gallium sulfide GaS2 (P-1) by r2SCAN+rVV10 -> intralayer electron effective mass 0.34 m_e, electron density-of-states effective mass 0.58 m_e, effective density of states in the conduction band at 300 K 1.1e+19 cm^-3, energy of the next conduction band above the lowest one 0.89 eV, hole effective mass mh* 2.8 m_e, hole effective mass parallel to the layers 2.4 m_e